Simulation summary

According to DFT-PBEsol, substitutional Mn on the W site (Mn_W) in tungsten germanide (WGe2) [I4/mmm] (1 in 9) has a density of states within about 0.4 eV of the Fermi level of 0.305 states/eV per atom, a spin polarisation near the Fermi level of 8.07 %, a net spin moment of the cell of 0.901 μB and a largest spin moment on one atom of 1.055 μB. At the AM05 level, Se3S [Im-3m] shows a density of states within about 0.4 eV of the Fermi level of 0.493 states/eV per atom, a shear modulus (Hill average) of 13.18 GPa, a Young's modulus (Hill average) of 37.54 GPa and a Poisson's ratio (Hill average) of 0.424. According to r²SCAN+D4, a neutral Al-on-Cu antisite in AgCuAl [Imm2] (27-atom cell) has a density of states within about 0.4 eV of the Fermi level of 0.210 states/eV per atom. According to WC, A15 SnZr3 has a density of states within about 0.4 eV of the Fermi level of 1.305 states/eV per atom. At the DFT-PBEsol level, substitutional Al on the Ga site (Al_Ga) (next to 3 As and 1 Sb) in CuPt-ordered GaAs0.5Sb0.5 [R3m] (1 in 14) shows a density of states within about 0.4 eV of the Fermi level of 0.039 states/eV per atom. According to WC, Al3N2P [P3m1] has a density of states within about 0.4 eV of the Fermi level of 0.053 states/eV per atom. According to DFT (LDA), substitutional B on the C site (B_C) in rocksalt HfC [Fm-3m] (1 in 16) has a density of states within about 0.4 eV of the Fermi level of 0.163 states/eV per atom. According to DFT-PBE, substitutional Bi on the Ta site (Bi_Ta) in titanium tantalum niobium nitride (TiTaNb2N4) [P3m1] (1 in 4) has a density of states within about 0.4 eV of the Fermi level of 0.324 states/eV per atom. According to DFT-PBEsol, α-Co2Si has a density of states within about 0.4 eV of the Fermi level of 0.991 states/eV per atom, a spin polarisation near the Fermi level of -4.07 % and a largest spin moment on one atom of 0.302 μB. At the DFT (LDA) level, Mo3VTe4S4 [Pm] shows a density of states within about 0.4 eV of the Fermi level of 0.411 states/eV per atom. At the PW91 level, the Nb-Ga compound NbGa3 [Fmmm] shows a density of states within about 0.4 eV of the Fermi level of 0.211 states/eV per atom. According to DFT-PBEsol, copper sulfide (CuS) [P42/mmc] has a density of states within about 0.4 eV of the Fermi level of 0.384 states/eV per atom.